{"formula": "GeH2Rb", "sg": "C2", "xc": "r2SCAN+rVV10", "mh* (8° from c) [m_0]": 1.1, "hole effective mass at 8° from the normal to the bc plane [m_0]": 7.4, "mh* along b [m_0]": 7.5}
{"formula": "CeP2S6", "sg": "P42/m", "xc": "r2SCAN+rVV10", "effective mass of holes in the a–b plane [m_0]": 2.4, "m*h,∥c [m_0]": 4.8}
{"formula": "F8KNp", "sg": "P4/nmm", "xc": "r²SCAN", "effective mass of holes in the a–b plane [m_0]": 6.5}
{"formula": "F4RbY", "sg": "Cmcm", "xc": "r²SCAN", "mh* along b [m_0]": 11, "m*h,∥c [m_0]": 23, "hole mass along the a-axis [m_0]": 36}